First-principles data

| Compound | Space group | Method | Density of states at the Fermi energy [per eV per atom] |
|---|---|---|---|
| Y5ZnIn4 | P4/mmm | r2SCAN | 0.41 |